(001)-oriented AuAl surface in No. 129, 10.5-Å-thick slab by DFT-LDA (remark: doubtful) -> mean density of states in a window of roughly ±0.2 eV centred on EF 0.260 states/eV per atom
(100)-oriented Ca4Mg surface in No. 87, 9.6-Å-thick slab by r²SCAN+rVV10 -> mean density of states in a window of roughly ±0.2 eV centred on EF 1.121 states/eV per atom
WRh3 in No. 194 by DFT (PBEsol) -> mean density of states in a window of roughly ±0.2 eV centred on EF 0.737 states/eV per atom
Pt3Cu4 in I4/mmm, (101) surface, 8.2 Å film by DFT (PBEsol) -> mean density of states in a window of roughly ±0.2 eV centred on EF 0.757 states/eV per atom
(311)-oriented USi3 surface in No. 221, 12.0-Å-thick slab by r²SCAN+rVV10 -> mean density of states in a window of roughly ±0.2 eV centred on EF 1.002 states/eV per atom
(110)-oriented Mg2ScZn surface in No. 99, 13.3-Å-thick slab by DFT-LDA -> mean density of states in a window of roughly ±0.2 eV centred on EF 0.838 states/eV per atom
(010)-oriented La8Al2Ge surface in No. 12, 7.8-Å-thick slab by DFT-LDA -> mean density of states in a window of roughly ±0.2 eV centred on EF 1.231 states/eV per atom
(001)-oriented CaPdIn2 surface in No. 63, 11.6-Å-thick slab by DFT (PBEsol) -> mean density of states in a window of roughly ±0.2 eV centred on EF 0.565 states/eV per atom
ordered Ba0.5Sr0.5Au2 in No. 71 by r2SCAN meta-GGA -> mean density of states in a window of roughly ±0.2 eV centred on EF 0.292 states/eV per atom
Pt5Pd3 in No. 123 by r²SCAN+rVV10 -> mean density of states in a window of roughly ±0.2 eV centred on EF 1.784 states/eV per atom
YRh2B2C, thin (100)-oriented layer, ca. 8 Å thick by HSE06 hybrid DFT -> mean density of states in a window of roughly ±0.2 eV centred on EF 0.212 states/eV per atom
MgCuP in P-62m, (10-10) surface, 5.4 Å film by r2SCAN meta-GGA (remark: doubtful) -> mean density of states in a window of roughly ±0.2 eV centred on EF 0.247 states/eV per atom
Sc5Ru4Ga in P4/mmm, (110) surface, 9.1 Å film by HISS -> mean density of states in a window of roughly ±0.2 eV centred on EF 0.467 states/eV per atom
Au6AgSn8 in R-3, (11-20) surface, 8.1 Å film by HSE06 hybrid DFT (remark: doubtful) -> mean density of states in a window of roughly ±0.2 eV centred on EF 0.328 states/eV per atom
Au4Ag3Sn2 in C2/m, (001) surface, 17.1 Å film by HSE06 hybrid DFT -> mean density of states in a window of roughly ±0.2 eV centred on EF 0.243 states/eV per atom
(001)-oriented Fe2Co3Pt4 surface in No. 12, 15.0-Å-thick slab by DFT-LDA -> mean density of states in a window of roughly ±0.2 eV centred on EF 1.120 states/eV per atom, spin polarization ratio near the Fermi energy -56.52 %, maximum site-projected spin moment 2.816 μB
RuIn3 in Pnma, (100) surface, 10.9 Å film by HISS -> mean density of states in a window of roughly ±0.2 eV centred on EF 0.370 states/eV per atom
ZrTiAs, thin (100)-oriented layer, thickness ~8 Å, V replacing the outermost Ti atoms by r2SCAN meta-GGA (remark: doubtful) -> mean density of states in a window of roughly ±0.2 eV centred on EF 0.624 states/eV per atom, spin polarization ratio near the Fermi energy 5.26 %, maximum site-projected spin moment 2.568 μB
(110)-oriented Sc8C2O surface in No. 12, 5.6-Å-thick slab by r2SCAN meta-GGA -> mean density of states in a window of roughly ±0.2 eV centred on EF 1.098 states/eV per atom
(010)-oriented InPd4Sb3 surface in No. 44, 5.6-Å-thick slab by r2SCAN meta-GGA (remark: doubtful) -> mean density of states in a window of roughly ±0.2 eV centred on EF 0.864 states/eV per atom
(001)-oriented LaIrGe2 surface in No. 63, 4.4-Å-thick slab by HSE06 hybrid DFT -> mean density of states in a window of roughly ±0.2 eV centred on EF 0.543 states/eV per atom
(101)-oriented VMo surface in No. 129, 10.9-Å-thick slab by DFT-LDA -> mean density of states in a window of roughly ±0.2 eV centred on EF 0.978 states/eV per atom
(10-10)-oriented Ba3FeSb2O6 surface in No. 164, 5.0-Å-thick slab by r2SCAN meta-GGA (remark: not the ground state) -> mean density of states in a window of roughly ±0.2 eV centred on EF 0.391 states/eV per atom, maximum site-projected spin moment 3.781 μB
BaMn2Ge2 in I4/mmm, (101) surface, 11.5 Å film by HISS -> mean density of states in a window of roughly ±0.2 eV centred on EF 0.230 states/eV per atom, spin polarization ratio near the Fermi energy 77.57 %, maximum site-projected spin moment 4.105 μB
(100)-oriented Sr3Al2SnGe surface in No. 44, 10.8-Å-thick slab by r²SCAN+D3(BJ)-ATM -> mean density of states in a window of roughly ±0.2 eV centred on EF 0.653 states/eV per atom
Y2SnN in No. 194 by r²SCAN+SOC -> mean density of states in a window of roughly ±0.2 eV centred on EF 0.297 states/eV per atom
(100)-oriented NiAl2 surface in No. 139, 10.0-Å-thick slab by mBEEF -> mean density of states in a window of roughly ±0.2 eV centred on EF 0.549 states/eV per atom
(010)-oriented Y2IrNi surface in No. 38, 7.7-Å-thick slab by r²SCAN+rVV10 -> mean density of states in a window of roughly ±0.2 eV centred on EF 0.646 states/eV per atom
Ta2Ru3Al in P4/mmm, (101) surface, 11.8 Å film by DFT (PBEsol) -> mean density of states in a window of roughly ±0.2 eV centred on EF 0.622 states/eV per atom
Sn2Se3 in No. 164, two-dimensional crystal, 1L nanosheet by optB88-vdW -> mean density of states in a window of roughly ±0.2 eV centred on EF 0.497 states/eV per atom
ScAgZn2 in Fm-3m, (110) surface, 4.5 Å film by r2SCAN meta-GGA -> mean density of states in a window of roughly ±0.2 eV centred on EF 0.574 states/eV per atom
(110)-oriented MnGaB surface in No. 65, 11.1-Å-thick slab by r2SCAN meta-GGA -> mean density of states in a window of roughly ±0.2 eV centred on EF 0.367 states/eV per atom, spin polarization ratio near the Fermi energy -1.36 %, maximum site-projected spin moment 2.882 μB